DFT results

rVV10 predicts that a nanosheet of O1 Zn1 has an IP of 4.74 eV.
HSEsol gives a nanosheet of Pb1 Se1 an IP of 4.96 eV.
LAK gives a nanosheet of ordered SnS0.5Se0.5 (+3.2% uniaxial strain in its plane, at right angles to a shortest lattice vector) an IP of 4.50 eV.
PBEsol gives a nanosheet of In6 S2 Se1 Te3 (remark: doubtful) an IP of 5.58 eV.
PW91 predicts that a sheet of TiS2 has an IP of 5.83 eV.
PBEsol predicts that a nanosheet of Mo3 S1 Se3 Te2 (+1% biaxial strain in its plane) (remark: doubtful) has an IP of 5.32 eV.
r2SCAN predicts that a nanosheet of ordered W0.5Mo0.5S2 (-0.75% biaxial strain in its plane) has an IP of 6.03 eV.
PBEsol gives a sheet of Mo3S5Te (+1% biaxial strain in its plane) (remark: doubtful) an IP of 5.30 eV.
PBEsol predicts that a nanosheet of In1 Sb3 Se4 Te2 (remark: doubtful) has an IP of 5.38 eV.
PBE gives a nanosheet of Re1 S4 V1 (on the lattice of MoReS4) an IP of 5.59 eV.
r2SCAN predicts that a sheet of BiInSe3 (remark: doubtful) has an IP of 6.42 eV.
r2SCAN gives a sheet of PbO (+1.2% uniaxial strain in its plane, at right angles to a shortest lattice vector) an IP of 4.99 eV.
PBEsol predicts that a sheet of TiSn2S6 has an IP of 6.46 eV.
PBE gives a sheet of GaS (+2.4% biaxial strain in its plane) an IP of 6.11 eV.
PBE0@PBE predicts that a nanosheet of B1 N1 O2 (+0.5% uniaxial strain in its plane, at right angles to a shortest lattice vector) (remark: doubtful) has an IP of 9.07 eV.
LDA predicts that a nanosheet of Br2 Sn1 has an IP of 6.52 eV.
PBE gives a nanosheet of Bi1 Sb1 Te3 an IP of 5.15 eV.
PBEsol gives a nanosheet of Cl3 Cr2 F3 (+0.8% uniaxial strain in its plane, at right angles to a shortest lattice vector) (remark: doubtful) an IP of 6.21 eV.
PBE+D3(BJ) predicts that a nanosheet of Sb2 Te3 has an IP of 4.91 eV.
revPBE gives a sheet of WMoTe4 an IP of 4.70 eV.
revPBE gives a nanosheet of ordered In0.5Ga0.5Se0.5Te0.5 (remark: doubtful) an IP of 5.31 eV.
PBEsol gives a nanosheet of Ga1 In2 S9 Sb3 (remark: doubtful) an IP of 5.59 eV.
PBEsol gives a nanosheet of ordered GeS1.5Se0.5 (remark: doubtful) an IP of 5.80 eV.
HSE06 predicts that a nanosheet of ordered TiS0.25Se1.75 (on the lattice of Sn4SSe7) has an IP of 6.26 eV.
HSE06 predicts that a sheet of PbSnO2 (+2% uniaxial strain in its plane, at right angles to a shortest lattice vector, other dimensions held) has an IP of 5.14 eV.
HSE06 predicts that a nanosheet of As1 Br1 Zr1 (+1% biaxial strain in its plane) (remark: doubtful) has an IP of 6.81 eV.
PBE0@PBE predicts that a nanosheet of ordered In0.5Ga0.5Te (remark: doubtful) has an IP of 6.11 eV.
PBE0@PBE predicts that a nanosheet of S1 Se1 W1 (+2% uniaxial strain in its plane, at right angles to a shortest lattice vector) has an IP of 5.95 eV.
HSE06 gives a sheet of CrOCl an IP of 7.40 eV.
LDA predicts that a nanosheet of ordered WS1.5Se0.5 (remark: doubtful) has an IP of 5.58 eV.
HSE06 gives a nanosheet of Au1 Cl1 (+1% biaxial strain in its plane) an IP of 6.56 eV.
PBE0@PBE gives a nanosheet of Pt1 Te2 an IP of 5.37 eV.